{"formula": "gaseous InH2(SiMe3)⁻", "case": "doublet, anion of: dihydrido(trimethylsilyl)indium", "xc": "ωB97X-D3(BJ)", "center-to-ligand In-H separation [angstrom]": 1.780, "In-Si internuclear distance [angstrom]": 2.565, "H–In–H angle [deg]": 110, "H-In-Si bond angle [deg]": 113}